[PBEsol on HSE06 geometries] β-Si3N4 (P6_3/m, hexagonal), Ta(i) center, charge +3, spin 1, about S6 symmetry, nucleus: N with 3 Si at 1.72 to 1.75 Å, 3.25 Å from the atom with the most spin, mean of 6 alike: a_iso(¹⁴N) = 0.89 MHz, ¹⁴N anisotropic hyperfine constant b (A∥ = a + 2b) = 0.41 MHz, ¹⁴N nuclear quadrupole coupling constant = -1.83 MHz, ∫(ρ↑ − ρ↓) dV over the atom's Voronoi cell = 0.018 electrons